- WSnCu6Se4S4 (space group Imm2, no. 44), +2.4% biaxial strain parallel to (010), zero out-of-plane strain: PET-OMat-S (machine-learned potential) (remark: without LO-TO splitting) ω_max(Γ) 406 cm^-1
- Cr2InGaO8 (space group Imm2): SevenNet-l3i5 (machine-learned potential) (remark: without LO-TO splitting) ω_max(Γ) 667 cm^-1